Simulation summary

We ran PET-OMAD-S (machine-learned potential) on In6GaN6Sb [R3m] (remark: without LO-TO splitting) and found that its top zone-centre optical mode is 587 cm⁻¹.

When BaAuSn intermetallic [P-6m2] is calculated with DFT-LDA, the N(E) within ~0.2 eV of EF is 0.468 states/eV per atom and the ⟨vF⟩ is 4.924 10⁵ m/s.